Calculated properties

Calculations on tetragonal VRuCu2 (P4/mmm) with hybrid DFT (HSE06) yield a lowest optical phonon at the zone centre (negative if imaginary) of 162.3 cm⁻¹. Calculations on RbAuF6 (R-3m) with CAM-B3LYP yield a lowest optical phonon at the zone centre (negative if imaginary) of -31.30 cm⁻¹. With hybrid DFT (HSE06), we obtain for cubic Ca3AlO (Pm-3m) a lowest optical phonon at the zone centre (negative if imaginary) of 152.4 cm⁻¹. With Stillinger-Weber (force field), we obtain for HgZn5S3Se3 (P3m1) a lowest optical phonon at the zone centre (negative if imaginary) of 34.42 cm⁻¹. Calculations on rhombohedral SnSb2Te4 (R-3m) with r2SCAN+rVV10 yield a lowest optical phonon at the zone centre (negative if imaginary) of 33.39 cm⁻¹. Calculations on Ga2TeS (P63mc) (+0.8% biaxial strain in the (0001) plane) with r2SCAN+D3(BJ) yield a lowest optical phonon at the zone centre (negative if imaginary) of 17.99 cm⁻¹. Calculations on tetragonal Ga2At3 (I4_1/amd) ((110) plane strained biaxially by +1.5%, remaining dimensions unchanged) with DFT (r2SCAN) yield a lowest optical phonon at the zone centre (negative if imaginary) of -51.21 cm⁻¹. With DFT (PBEsol), we obtain for cubic Rb2NaIrO6 (Fm-3m) a lowest optical phonon at the zone centre (negative if imaginary) of 88.49 cm⁻¹, a refractive index at 589 nm of 1.919 and a refractive index at 193 nm of 2.371. Calculations on tetragonal Ag2CdGeS4 (I-42m) (uniaxial ε_[100] = +2%, ε_⊥ = 0) with PET-OMat-S (machine-learned potential) yield a lowest optical phonon at the zone centre (negative if imaginary) of 38.81 cm⁻¹. With DFT (r2SCAN), we obtain for tetragonal Os4Al3Si (P4/mmm) a lowest optical phonon at the zone centre (negative if imaginary) of 75.09 cm⁻¹. Calculations on MgCd3Zn2Se6 (P3m1) with DFT (PBEsol) yield a lowest optical phonon at the zone centre (negative if imaginary) of 22.42 cm⁻¹. With DFT (PBEsol), we obtain for Na2YAsO4 (P2/m) a lowest optical phonon at the zone centre (negative if imaginary) of -270.8 cm⁻¹, a mean electronic relative permittivity of 4.812 and a long-wavelength refractive index (mean over directions) of 2.194.